First-principles data

r²SCAN+rVV10 gives H2O adsorbed on a full inhibitor layer of butylphosphonic acid (bound by BuPO3H2 → PC4H10O3* + ½ H2; 5.6 per nm²) on bare TiN(100) (1.78 nm² cell) (remark: its electronic state is in doubt) a d(H_ads–C_surf), shortest of 2.49 angstrom and a Bader charge of the adsorbate of 0.00 e.